Computed values

DFT (r2SCAN) gives SrCaLa₂Pt in P4/mmm a volume of 39.3 Å³ per atom.
HSE06+D3 predicts that Mg₂Al₂Se₃Te₂ in P3̄m1 has a volume of 26.0 Å³ per atom.
DFT (r2SCAN) predicts that CaSn4Se3S2 in Cm has a volume of 26.4 Å³ per atom.
DFT (r2SCAN) gives Hf₃Te in Pm3̄m a volume of 21.3 Å³ per atom.
PET-OMat-S (machine-learned potential) gives In₄GeS₃ in I4/mmm (ε_[100] = +2%, uniaxial) a volume of 23.1 Å³ per atom.
hybrid DFT (HSE06) predicts that NaSe in C2/m has a volume of 24.6 Å³ per atom.
revM06 predicts that ordered Mg₀.₅Hg₀.₅Te in R3m has a volume of 34.2 Å³ per atom.
r2SCAN+rVV10 gives LaRh2NiB in P4/mmm a volume of 14.7 Å³ per atom.
MACE-MPA-0 (machine-learned potential) predicts that RbBa2AgBr6 in R3 has a volume of 41.6 Å³ per atom.
PET-OMat-S (machine-learned potential) predicts that ZrNi₂P₂ in P3̄m1 has a volume of 14.5 Å³ per atom.
DFT (LDA) predicts that MgHfZrAg in P4mm has a volume of 19.6 Å³ per atom.
BLYP gives SrAg2Sn3 in P6/mmm a volume of 29.6 Å³ per atom.